{"compound": "InTe", "space_group": "R3m", "system": "sheet, 3 layers", "method": "PBE+D3(BJ)", "avg. NN distance rNN [Å]": 2.825, "vertical distance between the top and bottom atoms [Å]": 22.95, "mean spacing of neighbouring layers [Å]": 8.684}
{"compound": "tetragonal calcium diazenide (CaN2)", "space_group": "I4/mmm", "system": "(100) slab, t_film = 5.3 Å", "method": "DFT (r2SCAN)", "avg. NN distance rNN [Å]": 1.628, "separation of the film's two opposite outermost atomic planes [Å]": 3.834, "shortest interatomic distance [Å]": 1.192}
{"compound": "TlGaTe2", "space_group": "I4/mcm", "system": "(101) surface, 7.9 Å film", "method": "DFT (PBEsol)", "avg. NN distance rNN [Å]": 2.739, "separation of the film's two opposite outermost atomic planes [Å]": 6.264, "shortest interatomic distance [Å]": 2.478}
{"compound": "tetragonal niobium dioxide (NbO2)", "space_group": "I4_1/a", "system": "(110) slab, t_film = 3.4 Å", "method": "DFT (PBE)", "avg. NN distance rNN [Å]": 1.938, "separation of the film's two opposite outermost atomic planes [Å]": 2.516, "shortest interatomic distance [Å]": 1.869}
{"compound": "(010)-oriented orthorhombic ordered Sn0.5Ge0.5N surface", "space_group": "Ima2", "system": "t_film = 7.7 Å", "method": "DFT (r2SCAN)", "avg. NN distance rNN [Å]": 1.904, "separation of the film's two opposite outermost atomic planes [Å]": 5.910, "shortest interatomic distance [Å]": 1.731}
{"compound": "indium bismuthide (InBi)", "system": "(100)-oriented film, thickness of about 7 Å, with substitution of the outermost Bi by P", "method": "DFT (PBE)", "avg. NN distance rNN [Å]": 2.710, "vertical distance between the top and bottom atoms [Å]": 4.545, "distance from a substituted site to the nearest host atom in the film [Å]": 2.635}
{"compound": "orthorhombic copper diselenide (CuSe2)", "space_group": "Pnnm", "system": "(100) slab, t_film = 9.9 Å", "method": "DFT (PBEsol)", "avg. NN distance rNN [Å]": 2.384, "separation of the film's two opposite outermost atomic planes [Å]": 9.310, "shortest interatomic distance [Å]": 2.352}
{"compound": "(110)-oriented B2 CoHf surface", "system": "t_film = 13.2 Å", "method": "DFT (PBEsol)", "remark": "not the ground state", "avg. NN distance rNN [Å]": 2.620, "separation of the film's two opposite outermost atomic planes [Å]": 11.09, "shortest interatomic distance [Å]": 2.500}
{"compound": "(001)-oriented α-CrO4Sr2 surface", "system": "t_film = 6.4 Å", "method": "DFT (PBE)", "avg. NN distance rNN [Å]": 2.137, "separation of the film's two opposite outermost atomic planes [Å]": 3.958, "shortest interatomic distance [Å]": 1.904}
{"compound": "(010)-oriented monoclinic CNbV surface", "space_group": "P2_1/m", "system": "t_film = 7.5 Å", "method": "DFT (PBEsol)", "avg. NN distance rNN [Å]": 2.021, "separation of the film's two opposite outermost atomic planes [Å]": 5.964, "shortest interatomic distance [Å]": 1.959}
{"compound": "Mo", "space_group": "Im-3m", "system": "(001) surface, 7.9 Å film", "method": "DFT (PBE)", "avg. NN distance rNN [Å]": 2.659, "separation of the film's two opposite outermost atomic planes [Å]": 6.021, "shortest interatomic distance [Å]": 2.635}
{"compound": "ScNbB2", "space_group": "Pmn21", "system": "(100) surface, 6.3 Å film", "method": "DFT (PBE)", "avg. NN distance rNN [Å]": 2.048, "separation of the film's two opposite outermost atomic planes [Å]": 5.073, "shortest interatomic distance [Å]": 1.723}
{"compound": "V2MnCo", "space_group": "P4/mmm", "system": "(110) surface, 8.1 Å film", "method": "DFT (PBEsol)", "avg. NN distance rNN [Å]": 2.381, "separation of the film's two opposite outermost atomic planes [Å]": 6.141, "shortest interatomic distance [Å]": 2.302}
{"compound": "Ta2GaAl", "space_group": "Pmmm", "system": "(110) surface, 9.3 Å film", "method": "DFT (PBEsol)", "avg. NN distance rNN [Å]": 2.755, "separation of the film's two opposite outermost atomic planes [Å]": 7.508, "shortest interatomic distance [Å]": 2.691}
{"compound": "MgHf2O5", "space_group": "Cmcm", "system": "(001) surface, 15.7 Å film", "method": "DFT (PBE)", "avg. NN distance rNN [Å]": 1.986, "separation of the film's two opposite outermost atomic planes [Å]": 14.67, "shortest interatomic distance [Å]": 1.843}
{"compound": "CoAg", "space_group": "R-3m", "system": "(11-20) surface, 5.4 Å film", "method": "DFT (PBE)", "avg. NN distance rNN [Å]": 2.464, "separation of the film's two opposite outermost atomic planes [Å]": 4.327, "shortest interatomic distance [Å]": 2.281}
{"compound": "tetragonal CdMoO6Te", "space_group": "P-42_1m", "system": "free-standing 2D crystal, 1L", "method": "r2SCAN+D3(BJ)", "avg. NN distance rNN [Å]": 1.863, "vertical distance between the top and bottom atoms [Å]": 7.809, "a-axis lattice constant [Å]": 5.259}
{"compound": "hafnium carbide (HfC)", "system": "(001)-oriented film, thickness of about 14 Å, with substitution of the outermost Hf by Ti", "method": "DFT (PBEsol)", "avg. NN distance rNN [Å]": 2.204, "vertical distance between the top and bottom atoms [Å]": 11.39, "distance from a substituted site to the nearest host atom in the film [Å]": 2.069}
{"compound": "4H-tin disulfide", "space_group": "P6_3mc", "system": "free-standing 2D crystal, layer count 2", "method": "PBE+D3(BJ)", "avg. NN distance rNN [Å]": 2.583, "vertical distance between the top and bottom atoms [Å]": 8.827, "mean spacing of neighbouring layers [Å]": 5.861}
{"compound": "As3Sb3Se4Te5", "system": "free-standing 2D crystal", "method": "DFT-LDA", "avg. NN distance rNN [Å]": 2.777, "vertical distance between the top and bottom atoms [Å]": 6.823, "a-axis lattice constant [Å]": 3.976, "lattice constant b [Å]": 20.75, "avg. distance from As to its 6 NNs [Å]": 2.797}
{"compound": "HfPtSe4", "system": "sheet", "method": "DFT (PBE)", "avg. NN distance rNN [Å]": 2.572, "vertical distance between the top and bottom atoms [Å]": 3.301, "a-axis lattice constant [Å]": 6.481, "lattice constant b [Å]": 7.233, "avg. distance from Hf to its 6 NNs [Å]": 2.679}
{"compound": "alpha-tin monoxide", "space_group": "P4/nmm", "system": "free-standing 2D crystal, layer count 4", "method": "PBE+D3(BJ)", "avg. NN distance rNN [Å]": 2.243, "vertical distance between the top and bottom atoms [Å]": 16.68, "mean spacing of neighbouring layers [Å]": 4.777}
{"compound": "(11-20)-oriented trigonal ordered Cd0.5Zn0.5Se surface", "space_group": "P3m1", "system": "t_film = 10.3 Å", "method": "DFT (r2SCAN)", "avg. NN distance rNN [Å]": 2.473, "separation of the film's two opposite outermost atomic planes [Å]": 8.921, "shortest interatomic distance [Å]": 2.375}
{"compound": "monoclinic AgCl4In", "space_group": "C2/m", "system": "free-standing 2D crystal, 1L", "method": "PBE+D3(BJ)", "avg. NN distance rNN [Å]": 2.564, "vertical distance between the top and bottom atoms [Å]": 2.988, "a-axis lattice constant [Å]": 3.809, "lattice constant b [Å]": 6.848}